Formula, Space group, Functional, Result
Sc3Hf2ZrP6, C2/m, DFT-HSE06, mean density of states in a window of roughly ±0.4 eV centred on E_F 0.295 states/eV per atom; energy relative to the composition-weighted average of ScHfP2 and ScZrP2 in their R-3m forms -0.50 meV per atom
Ca4Sn3As5, Cm, DFT-HSE06, mean density of states in a window of roughly ±0.4 eV centred on E_F 0.279 states/eV per atom; energy relative to the composition-weighted average of CaSn2 and CaAs2 in their Cmcm forms 26.36 meV per atom
Pt2SnPdSe8, P-1, r2SCAN+D3(BJ), mean density of states in a window of roughly ±0.4 eV centred on E_F 0.177 states/eV per atom; highest Γ-point phonon frequency of the simulation cell 240.6 cm⁻¹; energy relative to the composition-weighted average of PtPdSe4 and PtSnSe4 in their C2/m forms 5.301 meV per atom
Pt5Ag4, I4/mmm, DFT-HSE06, mean density of states in a window of roughly ±0.4 eV centred on E_F 0.403 states/eV per atom
YCo2P2, Fmmm, DFT-PBEsol, mean density of states in a window of roughly ±0.4 eV centred on E_F 0.563 states/eV per atom; near-E_F spin polarization -0.98 %; largest atomic spin magnetic moment 0.596 Bohr magnetons
Ni5Sn, Cmmm, N12, mean density of states in a window of roughly ±0.4 eV centred on E_F 1.405 states/eV per atom; largest atomic spin magnetic moment 0.011 Bohr magnetons
Mo3Ta2NbC6, P-3m1, DFT (LDA), mean density of states in a window of roughly ±0.4 eV centred on E_F 0.470 states/eV per atom
Zr3PtSe8, P-3m1, rVV10, mean density of states in a window of roughly ±0.4 eV centred on E_F 0.189 states/eV per atom; arithmetic mean of the Voigt and Reuss shear moduli 23.79 GPa; Hill Young's modulus E_H 59.07 GPa; elastic stiffness constant C11 114.1 GPa; elastic stiffness constant C12 28.67 GPa; elastic stiffness constant C13 14.81 GPa
Y2MnZnC, P4/mmm, HSEsol, mean density of states in a window of roughly ±0.4 eV centred on E_F 0.403 states/eV per atom; near-E_F spin polarization 35.23 %; largest atomic spin magnetic moment 3.640 Bohr magnetons
NbW4TiC6, P-6m2, DFT-r2SCAN, mean density of states in a window of roughly ±0.4 eV centred on E_F 0.389 states/eV per atom; near-E_F spin polarization 15.12 %; largest atomic spin magnetic moment 0.347 Bohr magnetons
MgCuO2, Cmme, r2SCAN+rVV10, mean density of states in a window of roughly ±0.4 eV centred on E_F 0.270 states/eV per atom
Sn3Si2Ge2C3, Cm, SG4, mean density of states in a window of roughly ±0.4 eV centred on E_F 0.189 states/eV per atom
Mg2Pd3Si, R-3m, r2SCAN+rVV10, mean density of states in a window of roughly ±0.4 eV centred on E_F 0.250 states/eV per atom
Mn3Pd2PtNi6, C2/m, DFT-r2SCAN, mean density of states in a window of roughly ±0.4 eV centred on E_F 0.636 states/eV per atom; near-E_F spin polarization -37.05 %; highest Γ-point phonon frequency of the simulation cell 277.6 cm⁻¹; largest atomic spin magnetic moment 3.859 Bohr magnetons; energy relative to the composition-weighted average of MnPtNi2 and MnPdNi2 in their P4/mmm forms -1.976 meV per atom
TaNb2Ru6Pt3, C2/m, AM05, mean density of states in a window of roughly ±0.4 eV centred on E_F 0.755 states/eV per atom
MgAgSeSO6, Cm, r2SCAN+D3(BJ), mean density of states in a window of roughly ±0.4 eV centred on E_F 0.253 states/eV per atom